{"formula": "Σ5 (430)/(100)[001] asymmetric tilt grain boundary in CsCl-type RuAl", "xc": "r²SCAN", "d_min(Al-Al) [Å]": 2.57, "minimum Al–Ru separation [Å]": 2.44, "d_min(Ru-Ru) [Å]": 2.60}
{"formula": "the Σ41 (540)[001] symmetric tilt grain boundary in CsCl-type RhAl", "xc": "r²SCAN", "remark": "a lower structure may exist", "d_min(Al-Al) [Å]": 2.52, "minimum Al–Rh separation [Å]": 2.43, "d_min(Rh-Rh) [Å]": 2.66}
{"formula": "Σ19 (116)[1-10] symmetric tilt grain boundary in fcc Al", "xc": "r²SCAN", "remark": "a lower structure may exist", "d_min(Al-Al) [Å]": 2.64}
{"formula": "Al5 Rh2", "sg": "P6_3/mmc, hexagonal", "xc": "rev-vdW-DF2", "nearest-neighbor Al-Al distance [Å]": 2.685, "d_min(Al-Rh) [Å]": 2.451, "nearest-neighbor Rh-Rh distance [Å]": 3.090}
{"formula": "Al1 Ni1", "sg": "Pm-3m, cubic", "case": "under uniaxial strain perpendicular to (111), in-plane lattice parameters fixed", "xc": "r²SCAN", "remark": "past the first instability in r2SCAN", "shortest Al–Al bond length at peak stress among bonds present in the unstrained crystal [Å]": 3.14, "maximum Al-Al distance at maximum stress among pairs that are neighbors at zero strain [Å]": 3.14}
{"formula": "Σ5 (001) twist grain boundary in CsCl-type IrAl", "xc": "r²SCAN", "remark": "a lower structure may exist", "d_min(Al-Al) [Å]": 2.75, "minimum Al–Ir separation [Å]": 2.40, "d_min(Ir-Ir) [Å]": 2.94}
{"formula": "Al21 Pt8", "sg": "I4_1/a, tetragonal", "xc": "rev-vdW-DF2", "nearest-neighbor Al-Al distance [Å]": 2.663, "d_min(Al-Pt) [Å]": 2.544}
{"formula": "Al12 W1", "sg": "Im-3, cubic", "xc": "rev-vdW-DF2", "nearest-neighbor Al-Al distance [Å]": 2.784, "d_min(Al-W) [Å]": 2.734}